DFT results

Compound; Symmetry; Functional; Remark; Energy of mixing from CoTeBr and RhTeBr in the R3m structure [meV/atom]
monoclinic Br2CoRhTe2; Pm; PBEsol; doubtful: it includes the strain energy of another functional's geometry; 6.844